DFT results

Crystal; Symmetry; Theory; Remark; Largest atomic magnetic moment [μB]; Magnetization [T]; Energy gain of the FM state over the most stable alternative spin configuration [meV per magnetic atom]
Cl2Co3HgO11Si4; Cm, No. 8; r²SCAN+U+rVV10; the magnetic order is undecided; 2.60; 0.38; 0.0